(SBrF2)(BF4) (No. 8) / r2SCAN+D3 / net spin moment: 0.00 μB per atom
ScVNi2Sn2 (No. 115) / r2SCAN / ρ_calc: 7.13 g cm⁻³ / cohesive energy (E_coh): 4.54 eV per atom
RbGeBr3 (P4/mbm) / r2SCAN+rVV10 / E_f: -1.17 eV per atom
YGa (I41/amd) / r2SCAN / net spin moment: 0.12 μB per atom
Cs5Rb3Ca4Cl16 (P4mm) / r2SCAN+rVV10 / ρ_calc: 2.88 g cm⁻³ / E_compound − E_competing phases: 19 meV/atom / cohesive energy (E_coh): 3.85 eV per atom
ZnHfF6 (P312) / r2SCAN / E_f: -3.50 eV per atom
Cs4Au3Cl (No. 229) / PBE / ρ_calc: 5.89 g cm⁻³ / E_compound − E_competing phases: 23 meV/atom / cohesive energy (E_coh): 2.40 eV per atom
Rb4Pb2Ti3O7 (P-1) / r2SCAN / calculated band gap: 0.53 eV